Calculated properties

We ran DFT (LDA) on P substituting for S (site 2 of 4) in W3MoS8 (space group Pmm2) (1 in 16) (remark: doubtful: it includes the strain energy of another functional's geometry) and found that its substitution energy is 2.07 eV.
When a Zr dopant on a Ta site in C2TaV (space group R-3m) (1 in 7) is calculated with DFT-PBE (remark: doubtful: it includes the strain energy of another functional's geometry), the substitution energy is -0.31 eV.
We ran DFT (LDA) on a Sb dopant on a S site (next to 3 Mo) in MoS2Te2Ti (space group P3m1) (1 in 8) (remark: doubtful: it includes the strain energy of another functional's geometry) and found that its substitution energy is 1.89 eV.
When a Lu dopant on a Zr site in calcium zirconium trioxide (space group P3m1) (under +2% of biaxial strain in the (0001) plane (on the ordered crystal's own axes), 1 in 6) is calculated with DFT (LDA), the substitution energy is 2.29 eV.